We ran DD-r2SCAN on Hg on Sn's site in rutile SnO2 (P42/mnm) (in its lowest form at each charge) (remark: the supercell may bias an open shell's anisotropy; not checked against measurements) and found that its slope of the formation energy with tensile biaxial strain in the (001) plane (charge +1, Fermi level at the valence band top) is 53 meV/% and its slope of the formation energy with tensile strain under uniaxial stress along [100] (charge +1, Fermi level at the valence band top) is 11 meV/%.
We ran detailed balance with unit sticking on optB88-vdW//rev-vdW-DF2 on Al(N(CH3)2)2(acac) adsorbed on Al/Cu-terminated θ-CuAl2(101) (acac: acetylacetonate) (remark: the same calculation in rev-vdW-DF2 missed its lab check on binding energies) and found that its log10 of the desorption rate constant in s⁻¹ (200 °C) is -2.9, its log10 of the desorption rate constant in s⁻¹ (300 °C) is 1.1 and its log10 of the desorption rate constant in s⁻¹ (400 °C) is 3.9.
When a Si atom (bonded to 4 O at 1.62 to 1.63 Å; 4.4 Å from the defect's centre; 1.1 Å into the amorphous SiO2 from the Si/SiO2 interface at the channel's lower face) at interstitial H (charge -1; 0.6 Å into the amorphous SiO2 from the SiO2/HfO2 interface nearest the channel's lower face) in a stack of HfO₂/SiO₂/Si(110) is calculated with HSE06 ΔSCF (remark: atoms' shifts narrowly missed their lab check; one small model of the interface; the frozen core made Si's shifts 12% too large in test molecules; includes this model's interface dipole), the core-level Si 2p binding-energy shift (relative to the mean line inside the Si without the defect) is 3.12 eV.
When scandium at the cadmium position (Sc(Cd)) in Mg₃CdTe₄ (P4̄3m) (ordered phase of the alloy) is calculated with HSE06 hybrid DFT (remark: this method missed its lab check on levels), the emission width at 300 K (hole capture at charge 0) is 0.31 eV.
When the aqueous cleavage of the Ge-Si bond of Ge(OH)2-Si on an edge of a ten-atom cage cut from silicon and capped with H, as on a (100) face, with Si elsewhere (a cluster model of SiGe) by water (3 further explicit waters, in pure water, direct path with no adduct) is calculated with ωB97M-V/SMD//B3LYP-D4 (remark: this method missed its lab check; the change with temperature is unreliable; rough, as its top isn't a saddle; ωB97M-V's barriers for Ge and SiGe are far above those from measured etch rates), the Gibbs energy barrier at 80 °C (largest rise from the reactants or any minimum reached first) is 141.5 kJ/mol, the log10 of the Eyring rate per bond in s⁻¹ (80 °C, in pure water) is -8.1, the Gibbs energy barrier at 160 °C (largest rise from the reactants or any minimum reached first) is 157.4 kJ/mol and the log10 of the Eyring rate per bond in s⁻¹ (160 °C, in pure water) is -6.0.
When the removal of one surface atom as CCl4(g) on initially bare diamond(100), with symmetric dimers (2×1), after adsorbing 7.9 HCl per nm² (A = 1.01 nm² per surface cell) is calculated with HSE06//r2SCAN+rVV10 (remark: not checked against measurements; an upper bound; r2SCAN+rVV10's magnetism here may be an artefact), the removal energy (at the easiest site found, with any ligands taken from the surface) is 9.02 eV.
When La on Hf's site next to a vacancy of O in monoclinic HfO2 (P21/c) (charge -1, on the O site with 3 Hf at 2.04 to 2.14 Å) is calculated with r2SCAN meta-GGA (remark: such values missed their lab check), the initial-state O 1s binding-energy shift from the perfect crystal (one atom 2.3 Å from the defect's centre) is -0.49 eV, the initial-state O 1s binding-energy shift from the perfect crystal (one atom 2.5 Å from the defect's centre) is -0.58 eV, the initial-state O 1s binding-energy shift from the perfect crystal (one atom 2.6 Å from the defect's centre) is -0.39 eV, the initial-state O 1s binding-energy shift from the perfect crystal (one atom 2.7 Å from the defect's centre, the lower in value of 2 sorts there) is -0.32 eV, the initial-state O 1s binding-energy shift from the perfect crystal (one atom 2.7 Å from the defect's centre, the higher in value of 2 sorts there) is 0.09 eV and the initial-state O 1s binding-energy shift from the perfect crystal (one atom 3.0 Å from the defect's centre) is -0.05 eV.
When a free-standing 1.28 nm thick (100) film of nickel monosilicide (Pnma) (20 atomic layers, Si termination top and bottom, bulk-truncated d_12(Si–Ni) = 0.87 Å, ordered N adatoms (5.4 nm⁻²) on the top face only, 300 K, I ∥ [001]) is calculated with RPBE on rescaled r2SCAN geometries (remark: not checked against measurements; partly reconstructed from the ideal cut; functionals differ widely on its moments), the ballistic conductance per width (Fermi level shifted by -0.2 eV) is 3.95 G₀/nm, the ballistic conductance per width (Fermi level shifted by -0.1 eV) is 4.58 G₀/nm, the ballistic conductance per width (Fermi level shifted by +0.1 eV) is 5.54 G₀/nm and the ballistic conductance per width (Fermi level shifted by +0.2 eV) is 5.47 G₀/nm.